Simulation summary

According to PBE0-D3(BJ)//ωB97X-D3(BJ), cleavage of the ZnH–F bond in gas-phase ZnHF (remark: not checked against measurements) has a bond dissociation energy at 0 K of 5.30 eV. At the B2GP-PLYP-D3(BJ)//ωB97X-D3(BJ) level, the gas-phase dissociation SnMe2(SiH3) → SnMe(SiH3) + CH3 (remark: not checked against measurements) shows a bond dissociation energy at 0 K of 1.73 eV. At the ωB97M-V//ωB97X-D3(BJ) level, vapor-phase Be(OH) splitting into one beryllium atom and OH (remark: not checked against measurements) shows a bond dissociation energy at 0 K of 4.45 eV. According to B2GP-PLYP-D3(BJ)//ωB97X-D3(BJ), cleavage of the CI–F bond in gas-phase CFI (remark: not checked against measurements) has a bond dissociation energy at 0 K of 4.84 eV. According to ωB97M-V//ωB97X-D3(BJ), the gas-phase dissociation Ga(NH2) → Ga + NH2 (remark: not checked against measurements) has a bond dissociation energy at 0 K of 3.66 eV. According to PBE0-D3(BJ)//ωB97X-D3(BJ), the gas-phase dissociation CBr2I2 → CBr2I + I (remark: not checked against measurements) has a bond dissociation energy at 0 K of 1.54 eV. According to CCSD(T)//ωB97X-D3(BJ), the gas-phase dissociation GeMe2(NH2)2 → GeMe2(NH2) + NH2 (remark: not checked against measurements) has a bond dissociation energy at 0 K of 3.80 eV. At the PBE0-D3(BJ)//ωB97X-D3(BJ) level, cleavage of the CrOCl2–Cl bond in gas-phase CrOCl3 (remark: not checked against measurements) shows a bond dissociation energy at 0 K of 2.15 eV. At the B2GP-PLYP-D3(BJ)//ωB97X-D3(BJ) level, the gas-phase dissociation FeCp → Fe + Cp (remark: not checked against measurements; a ground state's spin is unsure) shows a bond dissociation energy at 0 K of 2.45 eV. According to B2GP-PLYP-D3(BJ)//ωB97X-D3(BJ), the gas-phase dissociation SnMe2(CF3) → SnMe(CF3) + CH3 (remark: not checked against measurements) has a bond dissociation energy at 0 K of 1.51 eV. At the PBE0-D3(BJ)//ωB97X-D3(BJ) level, cleavage of the HfCl–Br bond in gas-phase HfClBr (remark: not checked against measurements) shows a bond dissociation energy at 0 K of 4.59 eV. According to B2GP-PLYP-D3(BJ)//ωB97X-D3(BJ), the gas-phase dissociation Zr(MeCp)Me → Zr(MeCp) + CH3 (remark: not checked against measurements; a ground state's spin is unsure; an electronic state is unsure) has a bond dissociation energy at 0 K of 3.30 eV.